Simulation summary

Formula  Space group  Method  Remark  Result
orthorhombic TlH₂PO₃  Pna2₁  r2SCAN+SOC  -  SOC-induced valence-band spin splitting 5 meV; spin-orbit-induced spin splitting in the conduction band 63 meV; k-linear conduction-band spin-splitting coefficient 0.42 eV Å
ZrTi12Sn3  Pmmm  DFT (r2SCAN)  -  Fermi-level DOS projected onto Zr 4d orbitals (per eV per Zr atom) 0.82; Fermi-level DOS projected onto Ti 3d orbitals (per eV per Ti atom) 1.06; Fermi-level DOS projected onto Sn 5s orbitals (per eV per Sn atom) 0.019; Fermi-level DOS projected onto Sn 5p orbitals (per eV per Sn atom) 0.14
RbFeF4  Pbcm  r2SCAN+U shifted to the HSE06 gap  -  refractive index in the long-wavelength limit 1.52; electronic contribution to the dielectric constant 2.32; real part of the complex refractive index at 589 nm 1.54; birefringence in the long-wavelength limit 0.038; birefringence (λ = 589 nm) 0.042; Abbe's number 42
PtCu4Au  Immm  DFT (r2SCAN)  -  electronic density of states N(E_F) with SO coupling 0.36 per eV per atom
KAs4O6I  P6/mmm  r2SCAN+rVV10  -  K/G 2.11; longitudinal wave speed c_L 4.11 km s⁻¹; transverse sound velocity 2.22 km s⁻¹; average elastic wave velocity v_m 2.47 km s⁻¹; T_D 280 K; minimum lattice thermal conductivity 0.69 W/(m·K)
rhombohedral Sn₃TeS₈  R3̄m  r2SCAN+rVV10  -  atomic volume 23.7 Å³/atom
Heusler ScPd₂In  -  DFT (r2SCAN)  metallic, and in good metals electrons carry most of the heat  electronic thermal conductivity LσT at 300 K (Wiedemann–Franz) 44 W/(m·K); K/G 3.01; longitudinal wave speed c_L 4.64 km s⁻¹; transverse sound velocity 2.23 km s⁻¹; average elastic wave velocity v_m 2.50 km s⁻¹; T_D 287 K; minimum lattice thermal conductivity 0.75 W/(m·K)
orthorhombic Hf₂Sn  Cmmm  DFT (r2SCAN)  -  reflectance at 450 nm 49 %; reflectance at 550 nm 54 %; reflectance at 633 nm 55 %; reflectance at 650 nm 55 %